According to DFT (r2SCAN), LaScO3 (I4/mcm) has a mass density of 5.84 g/cm³, a decomposition energy (negative if stable) of 49 meV atom⁻¹ and a cohesive energy of 7.08 eV/atom. When LaScO3 (perovskite, Pnma) is measured, the density is 5.786 g/cm³ (from unit-cell volume).
At the DFT-LDA level, GaV4N3 (P6_3/mmc) shows a mass density of 6.93 g/cm³, a decomposition energy (negative if stable) of 74 meV atom⁻¹ and a N(E_F) of 0.51 per eV per atom.
According to DFT (r2SCAN), Ag2CdGeTe4 (I-42m) has a mass density of 5.86 g/cm³, a decomposition energy (negative if stable) of 1 meV atom⁻¹ and a cohesive energy of 2.68 eV/atom.
At the DFT (r2SCAN) level, Ac3Ag3As4 (I-43d) shows a mass density of 8.47 g/cm³ and a cohesive energy of 3.96 eV/atom.